## δ-Al3Pd2, (11-20) in-plane biaxial strain of +3%, no out-of-plane cell relaxation
PBEsol results
remark: doubtful
strain energy: 26.77 meV atom⁻¹

## Sn3GeO8 (space group Immm), +1.5% uniaxial strain along [010], other dimensions held
rigid-ion Morse (force field) results
strain energy: 3.177 meV atom⁻¹
σ (uniaxial, tension positive): 5.854 GPa

## Pd3PtSe4S4 (space group P-1), +1.5% biaxial strain in the (001) plane
PBEsol results
remark: doubtful
strain energy: 2.797 meV atom⁻¹

## WMoSe4 (space group P-6m2), -0.75% biaxial strain in the (0001) plane
PBE+D3(BJ) results
strain energy: 1.695 meV atom⁻¹
average in-plane normal stress (+ tensile, − compressive): -1.752 GPa

## ordered Zr0.5Hf0.5O2 (space group P-4m2, no. 115), +2% biaxial strain parallel to (001)
PBE results
strain energy: 14.64 meV atom⁻¹
average in-plane normal stress (+ tensile, − compressive): 10.18 GPa

## tetradymite-type Sb2SeTe2 (space group R-3m, no. 166), (0001) in-plane biaxial strain of +2.25%, no out-of-plane cell relaxation
PBE+D3(BJ) results
strain energy: 9.392 meV atom⁻¹
average in-plane normal stress (+ tensile, − compressive): 2.179 GPa

## HfTiSi2O8 (space group I-4m2), +1.2% biaxial strain in the (001) plane
PET-OMat-S (machine-learned potential) results
strain energy: 3.320 meV atom⁻¹
average in-plane normal stress (+ tensile, − compressive): 4.029 GPa

## Ni-Cu-Al compound NiCuAl (space group I4mm, no. 107), -2% biaxial strain parallel to (100)
PET-OMat-S (machine-learned potential) results
strain energy: 0.861 meV atom⁻¹
average in-plane normal stress (+ tensile, − compressive): -0.330 GPa